Computed values

At the HSE06 on r2SCAN geometries level, an O atom (of a hydroxyl; neighbours In at 2.17 Å (which has 5 O), In at 2.32 Å (6 O), In at 2.34 Å (6 O); H at 0.974 Å; 0.97 Å from the defect) at interstitial H (charge +1; as a hydroxyl; nearest metals Zn at 2.4 Å, In at 2.4 Å, In at 2.7 Å, In at 2.8 Å and In at 3.0 Å) in a-InGaZnO (In:Ga:Zn = 4:2:3) (remark: such values missed their lab check; a learned potential made the glass) shows a ¹⁷O quadrupolar coupling constant C_Q of -6.45 MHz and an asymmetry ηQ of the quadrupole coupling tensor of 0.24.
According to r2SCAN on HSE06 geometries, a Sb atom occupying a Si lattice site in low quartz (SiO2) (charge 0, spin 1/2, about C1 symmetry, nucleus: O with 1 Si at 1.63 Å and 1 Sb at 1.99 Å, 1.99 Å from the atom with the most spin) has a spin density integrated over the atom's Voronoi cell of 0.242 electrons.
At the HSE06 ΔSCF on r2SCAN+rVV10 geometries level, a surface Al atom (bonded to F and 3 N; 1.7 Å below the adsorbate-free surface's top heavy atom; one of 3 alike) beside reacted AlCl3 (split into AlCl2 (on Al and F) and Cl (on Al)) on AlN(0001), with three F for every four top Al atoms (coverage 1.00 per nm²) (remark: its lab check passed, but had no case like this; the slab has an unscreened polarization field; the slab's own field lowers the top's lines by roughly 0.55 eV against the substrate's; its calibration, in a metal, may not carry over; other products may be lower) shows an EB(Al 2p3/2) (adsorbate-free surface E_vac = 0, calibrated to one experimental line) of 79.69 eV.
According to LDA, Pca2₁ HfO2 with 25% Ti on the cation sites (zero external stress, one Hf24Ti8O64 SQS supercell, one domain, index 1 for the long axis and 3 for the polar axis, pointing along P relative to fluorite) (remark: not checked against measurements) has an e33 of -1.57 C/m², an e31 of -2.37 C/m², an e32 of -1.90 C/m², an e15 of -0.47 C/m² and an e24 of 0.94 C/m².
At the r2SCAN+SOC + Boltzmann transport with a constant mean free path level, P1 Ru1 Ti1 [P-62m] (relaxed using the r2SCAN functional) (remark: not checked against measurements) shows a Δρ⊥/ρ0 (orbital, averaged over three axes, Bλ = 100 T·nm) of 2.3 %, a Δρ⊥/ρ0 (orbital, averaged over three axes, Bλ = 1000 T·nm) of 54 %, a longitudinal Lorentz-force magnetoresistance Δρ/ρ0 (three-axis mean, B × mean free path = 100 T nm) of 0.99 % and a longitudinal Lorentz-force magnetoresistance Δρ/ρ0 (three-axis mean, B × mean free path = 1000 T nm) of 23 %.
At the r2SCAN level, Sn_Ga with an additional F near the a-SiO2/a-InGaZnO4 interface, model 2 (in the amorphous InGaZnO4, 3.9 Å away from interface 1) (remark: one site in one model; shallow levels aren't counted) shows a q for E_VBM ≤ EF ≤ E_CBM in a-InGaZnO4 of 0.00 e.
According to rev-vdW-DF2, the elementary step CH3C(CH)CHC(CH2)CH3* + O* → CH3C(C)CHC(CH2)CH3* + OH* on Ru(0001) (remark: not checked against measurements) has a reaction energy with each species adsorbed separately of 0.31 eV.
According to binary-encounter-Bethe (BEB) theory on Hartree-Fock orbitals with an ωB97M-V threshold, gaseous SnHF2 (name: difluorohydridotin) (remark: not checked against measurements) has an electron collisional ionisation rate coefficient in a Maxwellian plasma with kT_e = 2 eV of 8.4e-17 m³/s, an electron collisional ionisation rate coefficient in a Maxwellian plasma with kT_e = 3 eV of 7.1e-16 m³/s, an electron collisional ionisation rate coefficient in a Maxwellian plasma with kT_e = 5 eV of 5.1e-15 m³/s and an electron collisional ionisation rate coefficient in a Maxwellian plasma with kT_e = 10 eV of 3.1e-14 m³/s.
According to RPBE//rev-vdW-DF2, the reaction IrCp(CO)2* + O* → Ir(cyclo[CCHCHCHCH])(CO)2* + OH* on Ir(111) has an Ea relative to separately adsorbed reactants of 1.21 eV.
At the dielectric-dependent range-separated hybrid r2SCAN level, Mg on Sn's site in free-standing monolayer 1T-SnS2 shows a most stable charge state for EF at midgap of 0.00 e, a q_max (stable charge states) of 1 e and a lowest stable charge state of -2 e.
According to r2SCAN+rVV10, H2S adsorbed on bare Pt(111) (coverage 0.94 per nm², intact) has a surface preparation energy (distortion to the adsorption geometry) of 0.08 eV, an adsorbate distortion energy of 0.01 eV, an interaction energy of the strained adsorbate and surface in the distortion/interaction analysis of -1.31 eV, a nonlocal correlation contribution to the adsorption energy (dispersion) of -0.24 eV, a zero-point energy change upon adsorption (ΔZPE) of 0.08 eV and a highest normal-mode wavenumber of the adsorbate in the harmonic approximation of 2567 cm^-1.
According to harmonic transition-state theory on r2SCAN+rVV10//rev-vdW-DF2, the elementary step CH3CH* + O* → CH3C* + OH* on Rh(211) (remark: the same calculation in rev-vdW-DF2 missed its lab check on barriers; the slab's lower magnetic state isn't used) has a log10 of the forward rate constant in s⁻¹ at 200 °C, per site at unit coverages of 2.1, a log10 of the forward rate constant in s⁻¹ at 300 °C, per site at unit coverages of 4.0, a log10 of the forward rate constant in s⁻¹ at 400 °C, per site at unit coverages of 5.3 and a log10 of the reverse rate constant in s⁻¹ at 300 °C, per site at unit coverages of -3.0.
At the r2SCAN+rVV10 level, an isolated ZnO(0001) slab of 6 cation planes built from the P6_3mc wurtzite phase ((2×2) surface cell of 36 Å², Cl⁻ added to the positive face and H⁺ to the negative face, 2 of each) (remark: the same calculation in HSE06 missed its lab check; sensitive to the arrangement of H; the k-mesh can miss a band edge) shows an ionisation potential from the bulk valence band maximum at the positively polarised face of 7.28 eV and an E_vac − E_VBM(bulk) at the negative polar surface of 4.85 eV.
According to B2GP-PLYP-D3(BJ)//ωB97X-D3(BJ), the gas-phase dissociative ionization e⁻ + SiF(OMe)2 → SiF(OMe) + OCH3⁺ (rearranged) + 2 e⁻ (remark: not checked against measurements) has a 0 K thermochemical threshold energy of 10.02 eV.
At the LAK + defect scattering theory level, off-center F on the Ni site in Al1 Ni1 [Pm-3m] (remark: not checked against measurements) shows a dρ_0/dc (c → 0) of 11.1 μΩ cm per at.%.
According to binary-encounter-Bethe (BEB) theory on Hartree-Fock orbitals with an ωB97M-V threshold, gaseous HCNH (name: iminomethyl radical) (remark: not checked against measurements) has an E(σ_max) for electron-impact ionization of 79 eV.